Computed values

revTPSS gives trigonal PbMn2Cl6 (space group P-31m) a magnetization M of 1.11 μB/atom.